DFT results

a-HfO2 with a surface OH coverage of 6.7 per nm², trichloro(cyclopentadienyl)hafnium adsorbed on a full inhibitor layer of bis(dimethylamino)dimethylsilane (bound by SiMe2(NMe2)2 + H* → SiC4H12N* + C2H7N; 1.7 per nm²), less one molecule per cell,, in-plane cell area 1.19 nm², pressure of the gas 10 Pa by transition-state theory on rev-vdW-DF2//r2SCAN+rVV10 (remark: not checked against measurements; one patch of a glass that a learned potential made; with estimated vibrations) => log10(θ) at adsorption-desorption equilibrium for the intact molecule, 250 °C, reactions ignored -7.0
amorphous Al2O3 with 7.2 OH per nm², MoO2Cl2 adsorbed on a full inhibitor layer of tris(dimethylamino)(methyl)silane (bound by SiMe(NMe2)3 + H* → SiC5H15N2* + C2H7N; 1.8 per nm²), 1.11 nm² cell, gas at 10 Pa by transition-state theory on r2SCAN+rVV10 (remark: not checked against measurements; one patch of a glass that a learned potential made; the slab has a lower form; with estimated vibrations) => log10(θ) at adsorption-desorption equilibrium for the intact molecule, 400 °C, reactions ignored -4.6
a-Si3N4 with 4.3 NH2/nm² and 4.3 NH/nm², RuO4 adsorbed on a full inhibitor layer of pivalic acid (bound by tBuCOOH + NH2* → C5H9O2* + NH3; 3.4 per nm²), less one molecule per cell,, in-plane cell area 1.16 nm², pressure of the gas 10 Pa by transition-state theory on optB88-vdW//r2SCAN+rVV10 (remark: not checked against measurements; one patch of a glass that a learned potential made; the slab has a lower form; with estimated vibrations) => log10(θ) at adsorption-desorption equilibrium for the intact molecule, 250 °C, reactions ignored -4.3
bare (110) face of molybdenum, HfCl4 adsorbed on a full inhibitor layer of aniline (bound by aniline → C6H6N* + ½ H2; 2.6 per nm²), in-plane cell area 1.54 nm², pressure of the gas 10 Pa by transition-state theory on r2SCAN+rVV10 (remark: not checked against measurements; with estimated vibrations) => log10(θ) at adsorption-desorption equilibrium for the intact molecule, 250 °C, reactions ignored -7.2